Simulation summary

Compound & Symmetry & Case & Method & Remark & Result \\
\hline
Co₂NiW & I4/mmm, #139 & - & PBEsol & - & electronic density of states near the Fermi level (within about 0.4 eV) 1.154 states/eV per atom; Hill shear modulus 135.6 GPa; E_VRH 353.0 GPa; C11 406.9 GPa; C12 240.2 GPa; C13 238.4 GPa \\
L12-ordered CrPt₃ & - & arsenic atom occupying a chromium lattice site, 1/8 substitution & HSE06 & doubtful: the run may have ended in a false, metastable or unconverged electronic or spin state & electronic density of states near the Fermi level (within about 0.4 eV) 0.764 states/eV per atom; spin polarization near E_F 32.89 %; total spin moment m_s of the cell 24.54 μ_B; largest local magnetic moment (spin contribution) 3.497 μ_B \\
YCo2Si2 & I4/mmm & - & HISS & - & electronic density of states near the Fermi level (within about 0.4 eV) 0.200 states/eV per atom \\
Al₄HfTi₂ & I4/mmm, #139 & lead atom occupying an aluminum lattice site, 1/16 substitution & HISS+SOC & - & electronic density of states near the Fermi level (within about 0.4 eV) 0.427 states/eV per atom \\
CaIrRhSn₂ & P4/nmm, #129 & indium atom occupying a tin lattice site (5-fold site), In doping level: 12.5% & HLE17 & - & electronic density of states near the Fermi level (within about 0.4 eV) 0.486 states/eV per atom \\
Ta3W2Mo & Pm & neutral W vacancy (8-fold site), 36-atom cell & optB88-vdW & - & electronic density of states near the Fermi level (within about 0.4 eV) 0.819 states/eV per atom \\
Pd3NiSe4 & P42/m & neutral Ni vacancy, 32-atom cell & HSE06 & doubtful: the average over energy may be far from the value at the Fermi level itself, and can even change the other way & electronic density of states near the Fermi level (within about 0.4 eV) 0.200 states/eV per atom \\
NiAs-type AlP & P6₃/mmc, #194 & iridium atom occupying an aluminum lattice site, Ir doping level: 6.25% & HISS & - & electronic density of states near the Fermi level (within about 0.4 eV) 0.066 states/eV per atom \\
AuBiCuIn & P3m1, #156 & neutral missing copper atom, 36-atom supercell & HSE06 & - & electronic density of states near the Fermi level (within about 0.4 eV) 0.329 states/eV per atom \\
FeCo2Pt & P4/mmm & - & PBEsol & - & electronic density of states near the Fermi level (within about 0.4 eV) 1.073 states/eV per atom; spin polarization near E_F -36.58 %; largest local magnetic moment (spin contribution) 2.760 μ_B \\
CdO & Fm-3m & - & WC+SOC & - & electronic density of states near the Fermi level (within about 0.4 eV) 0.301 states/eV per atom \\
Ni₉Sc₂V & P4/mmm, #123 & tungsten atom occupying a vanadium lattice site, 1/4 substitution & r2SCAN & - & electronic density of states near the Fermi level (within about 0.4 eV) 0.602 states/eV per atom \\
V3C & Cmcm & - & HSE06 & - & electronic density of states near the Fermi level (within about 0.4 eV) 0.355 states/eV per atom \\
ordered Hf₀.₅Ti₁.₅CN & Pmmm, #47 & - & r2SCAN & - & electronic density of states near the Fermi level (within about 0.4 eV) 0.278 states/eV per atom \\
Cu₉GeZn₂ & P4/mmm, #123 & - & HSE06 & - & electronic density of states near the Fermi level (within about 0.4 eV) 0.219 states/eV per atom \\
Au₂Ba₃CuMg₃ & P6̄2m, #189 & - & r2SCAN & - & electronic density of states near the Fermi level (within about 0.4 eV) 0.665 states/eV per atom; ΔH_mix relative to BaMgAu (P6̄2m) and BaMgCu (P6̄2m) -1.541 meV per atom \\
Ag2IrF6 & P-31m & - & PBEsol & - & electronic density of states near the Fermi level (within about 0.4 eV) 0.616 states/eV per atom; spin polarization near E_F -46.60 %; largest local magnetic moment (spin contribution) 0.522 μ_B \\
Mo₃N₆TiZr₂ & P312, #149 & neutral missing molybdenum atom (site 1 of 3), 36-atom supercell & HISS & - & electronic density of states near the Fermi level (within about 0.4 eV) 0.216 states/eV per atom \\
GeNb₅ & Cmmm, #65 & neutral missing niobium atom (site 2 of 3), 24-atom supercell & r2SCAN & - & electronic density of states near the Fermi level (within about 0.4 eV) 0.876 states/eV per atom \\
BaAuAl2Ge & I4mm & - & HSE06 & - & electronic density of states near the Fermi level (within about 0.4 eV) 0.260 states/eV per atom \\
Sc3RuAl2 & P4/mmm & Fe substituting for Ru, 1 in 4 & SOGGA & - & electronic density of states near the Fermi level (within about 0.4 eV) 0.415 states/eV per atom \\
In₃La₁₀Sb₃ & P6̄2m, #189 & neutral missing antimony atom, 32-atom supercell & PBEsol & - & electronic density of states near the Fermi level (within about 0.4 eV) 1.236 states/eV per atom \\
ordered Sn₀.₅Ge₀.₂₅Si₀.₂₅ & P6₃mc, #186 & neutral missing tin atom (next to 1 Ge and 3 Sn), 32-atom supercell & r2SCAN & - & electronic density of states near the Fermi level (within about 0.4 eV) 0.259 states/eV per atom \\
orthorhombic Cu₂GeSe₃ & - & vanadium atom occupying a copper lattice site, 1/10 substitution & PBEsol & doubtful: it relaxed to a cell whose proportions differ from the given one's by over 8% & electronic density of states near the Fermi level (within about 0.4 eV) 0.245 states/eV per atom; spin polarization near E_F 5.40 %; total spin moment m_s of the cell 2.025 μ_B; largest local magnetic moment (spin contribution) 1.707 μ_B \\
Ba₂Pd₄ScSn₃ & P4̄m2, #115 & - & mTASK & - & electronic density of states near the Fermi level (within about 0.4 eV) 0.537 states/eV per atom \\
Ga₂NTi₃ & P4₁32, #213 & carbon atom occupying a nitrogen lattice site, 1/4 substitution & LDA & - & electronic density of states near the Fermi level (within about 0.4 eV) 0.757 states/eV per atom \\
AuBa₆Pt₂ & P3̄1m, #162 & - & PBEsol & - & electronic density of states near the Fermi level (within about 0.4 eV) 0.651 states/eV per atom \\
Ni₃PdSe₆ & R3, #146 & neutral palladium self-interstitial, 30-atom supercell & PBEsol & - & electronic density of states near the Fermi level (within about 0.4 eV) 0.581 states/eV per atom \\
Ge₅SY₈ & I4̄, #82 & arsenic atom occupying a germanium lattice site (site 2 of 2), 1/10 substitution & HSEsol & doubtful: the cells may differ in a second way, such as a distortion that only some of them made, so their differences needn't come from the stated change & electronic density of states near the Fermi level (within about 0.4 eV) 0.592 states/eV per atom \\
Al₄CaIrSi₂ & P4/mmm, #123 & - & HSE06 & - & electronic density of states near the Fermi level (within about 0.4 eV) 0.168 states/eV per atom \\
IrRu₂Si₃ & P4/mmm, #123 & neutral missing ruthenium atom, 24-atom supercell & TPSS & - & electronic density of states near the Fermi level (within about 0.4 eV) 0.386 states/eV per atom \\
N₂RuZr₄ & Cmcm, #63 & fluorine atom occupying a nitrogen lattice site, 1/8 substitution & r2SCAN & - & electronic density of states near the Fermi level (within about 0.4 eV) 0.465 states/eV per atom \\